HSE run on tetragonal BaO6PbTa2 [P4/mmm], +2% equibiaxial strain in (001) finished: calculated energy band gap = 0.0 eV
r2SCAN+SOC run on YPd5Al4 [P4/mmm], +1.5% uniaxial strain along [100] finished: calculated energy band gap = 0.0 eV
GGA-PBEsol run on NiPbH6 [R-3m], +2.4% biaxial strain in the (10-10) plane finished: V/N = 9 Å^3/atom
GGA-PBEsol run on orthorhombic Al2LaPt [Cmcm] finished: DOS within ~0.2 eV of EF = 0.838 states/eV per atom